First-principles data

Task: estimate the r2SCAN meta-GGA result for Sc6P2Se3S (C2/m).
Answer: 3p-projected electron count per S site in the occupied bands 4.8 and DOS-weighted average of E − E_F over occupied S 3p states -5.63 eV

Q: What does r2SCAN meta-GGA give for Hf2CTe (R3m)?
A: The 5d-projected electron count per Hf site in the occupied bands is 3.0, the 2p-projected electron count per C site in the occupied bands is 3.3, the DOS-weighted average of E − E_F over occupied C 2p states is -3.99 eV, the 5s-projected electron count per Te site in the occupied bands is 1.6, the DOS-weighted average of E − E_F over occupied Te 5s states is -12.92 eV and the 5p-projected electron count per Te site in the occupied bands is 4.3.

Q: What does r2SCAN meta-GGA give for YPtZn (Cmcm)?
A: The 4d-projected electron count per Y site in the occupied bands is 2.2, the DOS-weighted average of E − E_F over occupied Y 4d states is -2.63 eV, the 5d-projected electron count per Pt site in the occupied bands is 9.1, the DOS-weighted average of E − E_F over occupied Pt 5d states is -3.57 eV, the 3d-projected electron count per Zn site in the occupied bands is 10 and the DOS-weighted average of E − E_F over occupied Zn 3d states is -7.47 eV.

Task: estimate the r2SCAN meta-GGA result for LiSrC3O3N3 (C2/c).
Answer: 2p-projected electron count per C site in the occupied bands 1.7, centroid of the occupied C 2p PDOS (E_VBM = 0) -6.01 eV, 2p-projected electron count per O site in the occupied bands 4.9, centroid of the occupied O 2p PDOS (E_VBM = 0) -2.79 eV, 2p-projected electron count per N site in the occupied bands 3.9 and centroid of the occupied N 2p PDOS (E_VBM = 0) -3.09 eV

Q: What does r2SCAN+rVV10 give for C2H8I3NSn (Pna2_1)?
A: The 5p-projected electron count per Sn site in the occupied bands is 1.5, the centroid of the occupied Sn 5p PDOS (E_VBM = 0) is -2.77 eV, the 2p-projected electron count per C site in the occupied bands is 3.1, the centroid of the occupied C 2p PDOS (E_VBM = 0) is -6.28 eV, the 5p-projected electron count per I site in the occupied bands is 5.4 and the centroid of the occupied I 5p PDOS (E_VBM = 0) is -1.87 eV.

Task: estimate the r2SCAN+rVV10 result for C8H15F3N4O4 (P21).
Answer: 2p-projected electron count per C site in the occupied bands 2.3, centroid of the occupied C 2p PDOS (E_VBM = 0) -5.14 eV, 1s-projected electron count per H site in the occupied bands 0.6, centroid of the occupied H 1s PDOS (E_VBM = 0) -5.78 eV, 2p-projected electron count per O site in the occupied bands 4.7 and centroid of the occupied O 2p PDOS (E_VBM = 0) -2.52 eV

Task: estimate the r2SCAN meta-GGA result for Mg2AuGa (Fm-3m).
Answer: 5d-projected electron count per Au site in the occupied bands 9.8, DOS-weighted average of E − E_F over occupied Au 5d states -5.16 eV, 4s-projected electron count per Ga site in the occupied bands 1.7, DOS-weighted average of E − E_F over occupied Ga 4s states -6.37 eV, 4p-projected electron count per Ga site in the occupied bands 3.3 and DOS-weighted average of E − E_F over occupied Ga 4p states -2.99 eV

Task: estimate the r2SCAN meta-GGA result for Ba2CaO2F2 (I4/mmm).
Answer: 5p-projected electron count per Ba site in the occupied bands 5.9, centroid of the occupied Ba 5p PDOS (E_VBM = 0) -11.78 eV, 2p-projected electron count per O site in the occupied bands 5.4, centroid of the occupied O 2p PDOS (E_VBM = 0) -1.14 eV, 2p-projected electron count per F site in the occupied bands 5.8 and centroid of the occupied F 2p PDOS (E_VBM = 0) -4.29 eV

Q: What does r2SCAN meta-GGA give for Ti4C2SbSe (P-6m2)?
A: The 5p-projected electron count per Sb site in the occupied bands is 3.5, the DOS-weighted average of E − E_F over occupied Sb 5p states is -3.89 eV, the 4p-projected electron count per Se site in the occupied bands is 4.6 and the DOS-weighted average of E − E_F over occupied Se 4p states is -4.72 eV.

Q: What does r2SCAN meta-GGA give for Y3IrAl3Sn2 (P-62m)?
A: The 4d-projected electron count per Y site in the occupied bands is 2.2, the DOS-weighted average of E − E_F over occupied Y 4d states is -2.64 eV, the 5d-projected electron count per Ir site in the occupied bands is 8.1, the DOS-weighted average of E − E_F over occupied Ir 5d states is -3.20 eV, the 3p-projected electron count per Al site in the occupied bands is 2.2 and the DOS-weighted average of E − E_F over occupied Al 3p states is -3.67 eV.

Task: estimate the r2SCAN meta-GGA result for BaPdCuGa2 (P4/nmm).
Answer: 5p-projected electron count per Ba site in the occupied bands 5.9, DOS-weighted average of E − E_F over occupied Ba 5p states -13.47 eV, 4d-projected electron count per Pd site in the occupied bands 9.3, DOS-weighted average of E − E_F over occupied Pd 4d states -3.36 eV, 3d-projected electron count per Cu site in the occupied bands 9.7 and DOS-weighted average of E − E_F over occupied Cu 3d states -3.07 eV

Q: What does r2SCAN meta-GGA give for Rh3IrPt4 (I4/mmm)?
A: The 4d-projected electron count per Rh site in the occupied bands is 8.2, the DOS-weighted average of E − E_F over occupied Rh 4d states is -2.83 eV, the 5d-projected electron count per Ir site in the occupied bands is 7.8, the DOS-weighted average of E − E_F over occupied Ir 5d states is -3.37 eV, the 5d-projected electron count per Pt site in the occupied bands is 8.8 and the DOS-weighted average of E − E_F over occupied Pt 5d states is -3.96 eV.